{"formula": "diamond (C)", "xc": "hybrid DFT (HSE06)", "distance from C to C (the 4 nearest C) [Å]": 1.53, "stretching force constant between C and C (the 4 nearest C) [eV/Å²]": 15.6}